Calculated properties

hybrid DFT (HSE06) run on FeLaBa2O6 (No. 225) (remark: not the ground state; doubtful: two programs disagree under PBEsol) finished: calculated E_gap = 2.02 eV
DFT (r2SCAN) run on BiRu3Ti2As (No. 8) finished: volume = 16.5 Å³ per atom